Calculated properties

bare Cu(111), reaction [C4H11O3Si]H* + Ru(EtCp)2 → [C4H11O3Si]Ru(EtCp)* + EtCpH (Ru(EtCp)2 = bis(ethylcyclopentadienyl)ruthenium) at a full inhibitor layer of butyltrihydroxysilane (bound by Si(nBu)(OH)3 → SiC4H11O3* + ½ H2; 5.4 per nm²), 1.48 nm² cell by optB88-vdW//r²SCAN+rVV10 (remark: not checked against measurements; from a constrained structure, not a true saddle; the reference layer relaxed to a lower form) -> energy of the transition state with respect to the separated reactants 6.10 eV, E<sub>a</sub> from the adsorbed state 6.80 eV
clean Ru(0001), reaction C7H15F3NSi* → CH2* + C6H13F3NSi* at a full inhibitor layer of (dimethylamino)dimethyl(3,3,3-trifluoropropyl)silane (bound by SiMe2(C2H4CF3)(NMe2) → SiC7H15NF3* + ½ H2; 1.9 per nm²), in-plane cell area 1.57 nm² by transition-state theory on optB88-vdW//r²SCAN+rVV10 (remark: r2SCAN+rVV10 missed its lab check on layers' densities and losses; the products may lie far above their lowest places; with estimated vibrations) -> log10 k<sub>r</sub> (reverse reaction, k<sub>r</sub> in s⁻¹) at 250 °C 8.4
amorphous HfO2 with 6.7 OH per nm², reaction [C6H6N]* + ZrCl4 → Cl* + [C6H6N]ZrCl3 at a full inhibitor layer of aniline (bound by aniline + OH* → C6H6N* + H2O; 4.2 per nm²), 1.19 nm² cell, gas at 10 Pa by transition-state theory on rev-vdW-DF2//r²SCAN+rVV10 (remark: not checked against measurements; one patch of a glass that a learned potential made; with estimated vibrations) -> log10 of the net rate per site in s⁻¹ at 150 °C, ignoring competing reactions -11.3, log10 of the net rate per site in s⁻¹ at 250 °C, ignoring competing reactions -9.3, log10 of the net rate per site in s⁻¹ at 350 °C, ignoring competing reactions -7.9
clean W(110), reaction Hf(NMe2)4 → Hf(NMe2)3* + NMe2* (Hf(NMe2)4 = tetrakis(dimethylamido)hafnium) at a full inhibitor layer of octylphosphonic acid (bound by OctPO3H2 → PC8H18O3* + ½ H2; 5.4 per nm²), less one molecule per cell,, cell footprint 1.48 nm², gas pressure set to 10 Pa by transition-state theory on optB88-vdW//r²SCAN+rVV10 (remark: not checked against measurements; a surface atom is drawn up, over an unknown barrier; from a constrained structure, not a true saddle; the final products' energy is unknown; the inhibitors move aside, over an unknown barrier; the reference layer relaxed to a lower form; with estimated vibrations) -> log10 of the net rate per site in s⁻¹ at 150 °C, ignoring competing reactions -117.8, log10 of the net rate per site in s⁻¹ at 250 °C, ignoring competing reactions -96.6, log10 of the net rate per site in s⁻¹ at 350 °C, ignoring competing reactions -82.2
amorphous SiO<sub>2</sub> film surface with an areal OH density of 4.1/nm², reaction C2H6ClSi* + H2 → C2H7ClSi + H* at a full inhibitor layer of dichlorodimethylsilane (bound by SiMe2Cl2 + H* → SiC2H6Cl* + HCl; 2.8 per nm²), cell footprint 1.45 nm², gas pressure set to 10 Pa by transition-state theory on HSE06-D3(BJ)//r²SCAN+rVV10 (remark: r2SCAN+rVV10 missed its lab check on layers' densities and losses; one patch of a glass that a learned potential made; the loss may only thin the layer; the slab has a lower form) -> log10 of the net rate per site in s⁻¹ at 150 °C, ignoring competing reactions -27.8, log10 of the net rate per site in s⁻¹ at 250 °C, ignoring competing reactions -22.0, log10 of the net rate per site in s⁻¹ at 350 °C, ignoring competing reactions -18.1, log10 of the net rate per site in s⁻¹ at 450 °C, ignoring competing reactions -15.3
bare (100) face of TiN, reaction Ru(cymene)(chd) → Ru(cymene)* + chd* (Ru(cymene)(chd) = (1,3-cyclohexadiene)(p-cymene)ruthenium) at a full inhibitor layer of bis(dimethylamino)dimethylsilane (bound by SiMe2(NMe2)2 → SiC4H12N* + C2H6N*; 1.1 per nm²), less one molecule per cell,, cell footprint 1.78 nm², gas pressure set to 10 Pa by transition-state theory on rev-vdW-DF2//r²SCAN+rVV10 (remark: not checked against measurements; with estimated vibrations) -> Arrhenius E<sub>a</sub> of the reaction from the adsorbed state at 250 °C 1.20 eV, log10 of the rate constant from the adsorbed state in s⁻¹ at 250 °C 1.0, log10 k<sub>r</sub> (reverse reaction, k<sub>r</sub> in s⁻¹) at 250 °C -5.8, log10 of the fraction of impinging molecules that react at 250 °C -8.2
hydroxylated rutile SnO2(110), with 4.7 terminal OH and 4.7 bridging OH per nm², reaction O-H* + Ru(EtCp)2 → O-Ru(EtCp)* + EtCpH (Ru(EtCp)2 = bis(ethylcyclopentadienyl)ruthenium) at a full inhibitor layer of (dimethylamino)trimethylsilane (bound by SiMe3(NMe2) + H* → SiC3H9* + C2H7N; 2.3 per nm²), 1.29 nm² cell, gas at 10 Pa by transition-state theory on optB88-vdW//r²SCAN+rVV10 (remark: not checked against measurements; from a constrained structure, not a true saddle; its electronic state is in doubt; sensitive to the slab's thickness; with estimated vibrations) -> Arrhenius E<sub>a</sub> of the reaction from the adsorbed state at 250 °C 5.50 eV, log10 of the rate constant from the adsorbed state in s⁻¹ at 250 °C -38.6, log10 of the fraction of impinging molecules that react at 250 °C -51.3
amorphous Al<sub>2</sub>O<sub>3</sub> film surface with an areal OH density of 7.2/nm², (cyclopentadienyl)indium adsorbed on a full inhibitor layer of (dimethylamino)trimethylsilane (bound by SiMe3(NMe2) + H* → SiC3H9* + C2H7N; 2.7 per nm²), in-plane cell area 1.11 nm² by transition-state theory on rev-vdW-DF2//r²SCAN+rVV10 (remark: not checked against measurements; one patch of a glass that a learned potential made; the slab has a lower form; with estimated vibrations) -> Arrhenius parameter E<sub>a</sub> of molecular desorption at 250 °C 0.35 eV, log10 k<sub>des</sub> (k<sub>des</sub> in s⁻¹) for desorption of the intact molecule at 150 °C 11.9, log10 k<sub>des</sub> (k<sub>des</sub> in s⁻¹) for desorption of the intact molecule at 250 °C 12.8
GaN(0001) with 0.75 ML OH + 0.25 ML H<sub>2</sub>O on the surface Ga atoms, reaction O-H* + RuO4 → O-RuO3(OH)*, in-plane cell area 1.05 nm² by HSE06-D3(BJ)//r²SCAN+rVV10 (remark: r2SCAN+rVV10 missed its lab check on barriers; a higher saddle may lie on the way; a lower path may exist; its electronic state is in doubt; other bonds change too; the polar slab has an unscreened field; the slab has a lower form) -> E<sub>a</sub> from the adsorbed state 1.11 eV, energy of the transition state with respect to the separated reactants 0.67 eV
2×1 reconstruction of the Si<sub>0.5</sub>Ge<sub>0.5</sub> (100) surface terminated with one hydrogen per dimerized atom, reaction Ge-H* + Ru(dmbd)(CO)3 → Ge-Ru(CO)3(dmbd·H)* (Ru(dmbd)(CO)3 = tricarbonyl(2,3-dimethylbutadiene)ruthenium), cell footprint 1.22 nm², gas pressure set to 10 Pa by transition-state theory on rev-vdW-DF2//r²SCAN+rVV10 (remark: this method missed its lab check on sticking probabilities; one random arrangement of the alloy; the product can fall back, so it assumes a further step that takes 1 s; the saddle may be that of another motion) -> log10 of the net rate per site in s⁻¹ at 150 °C, ignoring competing reactions -12.1, log10 of the net rate per site in s⁻¹ at 250 °C, ignoring competing reactions -11.6, log10 of the net rate per site in s⁻¹ at 350 °C, ignoring competing reactions -11.9, log10 of the net rate per site in s⁻¹ at 450 °C, ignoring competing reactions -12.2
β-Si3N4(0001) with 6.0 Si-H and 6.0 NH per nm², reaction Si-H* + RuCp2 → Si-Ru(C5H5)* + CpH (RuCp2 = bis(cyclopentadienyl)ruthenium), 1.50 nm² cell by HSE06-D3(BJ)//r²SCAN+rVV10 (remark: not checked against measurements) -> ΔE, separated reactants → adsorbed products 1.40 eV, reaction energy between isolated reactants and isolated products 1.86 eV, byproduct desorption energy, E<sub>des</sub> 0.46 eV
bare Mo(110), MoF6 adsorbed on a full inhibitor layer of ethanol (bound by EtOH → C2H5O* + ½ H2; 5.9 per nm²), 1.54 nm² cell by transition-state theory on r²SCAN+rVV10 (remark: not checked against measurements; the adsorbed precursor is ionized, so this holds only at about one per cell; with estimated vibrations) -> Arrhenius parameter E<sub>a</sub> of molecular desorption at 400 °C 2.30 eV, log10 of the desorption prefactor of the molecularly adsorbed species in s⁻¹ at 400 °C 15.3, log10 k<sub>des</sub> (k<sub>des</sub> in s⁻¹) for desorption of the intact molecule at 250 °C -6.9, log10 k<sub>des</sub> (k<sub>des</sub> in s⁻¹) for desorption of the intact molecule at 400 °C -1.9, log10 k<sub>des</sub> (k<sub>des</sub> in s⁻¹) for desorption of the intact molecule at 550 °C 1.2
amorphous MoO3 with 4.1 OH per nm² (a model of molybdenum's native oxide), carrying the product of Mo(cht)(CO)3 → Mo(cht)(CO)2* + CO, reaction Mo(cht)(CO)2* + H2 → Mo(cht)(CO)(H2)* + CO, in-plane cell area 1.46 nm² by HSE06-D3(BJ)//r²SCAN+rVV10 (remark: not checked against measurements; from a constrained structure, not a true saddle; one patch of a glass that a learned potential made; the precursor's own reaction is doubtful) -> energy of the transition state with respect to the separated reactants 0.45 eV
amorphous TiO2 with 4.1 OH per nm², carrying the product of Ru(acac)2(CO)2 → Ru(acac)2(CO)* + CO, H2 adsorbed, in-plane cell area 1.46 nm² by HSE06-D3(BJ)//r²SCAN+rVV10 (remark: not checked against measurements; one patch of a glass that a learned potential made) -> adsorption energy for molecular (undissociated) adsorption, negative if favorable -0.10 eV